Q: What does DFT (PBE) give for RbKRhF6 (F-43m) (+0.75% uniaxial strain along [001])?
A: The net magnetic moment is 0.1 μB/atom.

Task: estimate the r2SCAN meta-GGA result for Cu3Au-type Ni3Mn.
Answer: net magnetic moment 1.4 μB/atom
In the lab, it shows a saturation moment per atom of 1.02 μB (Cu3Au type (L1_2)).

Q: What does PBE+U give for Cu2 F9 K3 Mn1 (P4/mmm, #123)?
A: The net magnetic moment is 0.2 μB/atom.

Task: estimate the DFT (PBE) result for C1 Mo2 N3 Ti2 (P3m1, #156) (-1.5% [0001] uniaxial strain) (remark: doubtful).
Answer: net magnetic moment 0.2 μB/atom

Q: What does revPBE give for Mo1 Ni1 Si1 (F-43m, #216) (using the TaNiSi cell parameters)?
A: The net magnetic moment is 0.6 μB/atom.

Q: What does rev-vdW-DF2 give for Mo1 Se3 Ta1 Te1 (P3m1, #156) (remark: doubtful)?
A: The net magnetic moment is 0.0 μB/atom.

Task: estimate the DFT-LDA result for Ni4 O8 Pb1 Ti1 (F-43m, #216) (remark: not the ground state).
Answer: net magnetic moment 0.5 μB/atom

Task: estimate the DFT (PBE) result for As1 Cd1 Cl1 Mn1 (R3m, #160) ((10-10)-plane biaxial strain: +1%) (remark: not the ground state).
Answer: net magnetic moment 1.2 μB/atom